First-principles data

formula  case  functional  remark  segregation energy at the most stable site, relative to a substitutional site in bulk NiAl (negative = favorable segregation) [eV]
W substituting for Ni at the Σ5 (210)[001] symmetric tilt grain boundary in NiAl with the CsCl structure  Γ = 1/0.73 atoms/nm²  RPBE  not checked against measurements  -0.21
ruthenium substituting for nickel at the coincidence interface of NiAl(110) with N-terminated wurtzite-type AlN(000-1)  area per solute 0.93 nm², supercell with 8:11 surface cells, rotation angle 12.4°, in-plane strains in AlN of 3.7% and -2.7%  DFT-PBEsol  not checked against measurements; an idealized interface, with no sites tried inside the AlN  -0.25
Ta substituting for Ni at the coincidence interface of NiAl(110) with bcc Ta(110)  0.70 nm² of interface per solute atom, supercell with 2:3 surface cells, rotation angle 0°, in-plane strains in Ta of 0.1% and 0.1%  DFT-PBEsol  not checked against measurements; an idealized interface, with no sites tried inside the Ta  -1.22